Calculated properties

| crystal | system | theory | remark | O 1s core-level binding energy (CLBE, from the surface's pre-adsorption vacuum level, aligned to one measured peak) [eV] | EB(O 1s) − EB(substrate O 1s) [eV] | initial-state component of the O 1s binding energy shift with respect to the substrate line [eV] | relaxation contribution to the O 1s chemical shift with respect to the substrate peak [eV] |
|---|---|---|---|---|---|---|---|
| hydroxylated monoclinic HfO2(001), with 7.6 bridging OH per nm² | surface O atom (bonded to H and 2 Hf, and to Hf of the adsorbate; 0.2 Å above the adsorbate-free surface's top heavy atom) beside the adsorbed product of the step O-Hf(NMe2)3* + H2O → O-Hf(NMe2)2(OH)* + HNMe2 (earlier: Hf(NMe2)4 binds at O-H and loses NMe2 as HNMe2), coverage 0.95 per nm² | r²SCAN ΔSCF on r²SCAN+rVV10 geometries | its lab check passed, but had no case like this; the product may have lower forms | 537.12 | 1.82 | 0.91 | 0.91 |